beryllium silicon nitride (space group Pmn2_1) | r2SCAN+rVV10 (remark: doubtful: it includes the strain energy of another functional's geometry) | relative energy vs. Pna21 ordering 140.0 meV atom⁻¹